{"formula": "amorphous indium gallium zinc oxide with an atomic ratio of In:Ga:Zn = 2:1:1", "case": "O atom (bonded to 2 In, 1 Ga and 1 Zn; 3.29 Å from the defect) at interstitial H (charge +1; as a hydroxyl; nearest metals Zn at 2.4 Å, Ga at 2.5 Å, In at 2.7 Å, Zn at 2.8 Å and Ga at 3.1 Å)", "xc": "HSE06 on r2SCAN geometries", "remark": "such values missed their lab check; a learned potential made the glass", "C_Q (e²qQ/h) of ¹⁷O [MHz]": 2.55}
{"formula": "amorphous InGaZnO4 quenched at 3 K/ps", "case": "O atom (bonded to 1 In, 1 Ga and 2 Zn; 2.49 Å from the defect) at interstitial H (charge -1; as H on metal; nearest metals Zn at 1.7 Å, In at 2.0 Å, Ga at 2.4 Å, Zn at 3.0 Å and Ga at 3.1 Å)", "xc": "HSE06 on r2SCAN geometries", "remark": "such values missed their lab check; a learned potential made the glass; usually not the lowest form at this charge", "C_Q (e²qQ/h) of ¹⁷O [MHz]": 2.47}